DFT results

α-cristobalite SiO2(101) surface with 4.9 single silanol groups/nm², reaction O-H* + BCl3 + NH3 → O-BCl2* + NH3·HCl (first ligand exchange), cell area 1.63 nm² by HSE06-D3(BJ)//r²SCAN+rVV10 (remark: r2SCAN+rVV10 missed its lab check on barriers; a higher saddle may lie on the way; the saddle covers only a later part of the step; the saddle covers only part of the step) → transition-state energy relative to the adsorbed products 0.00 eV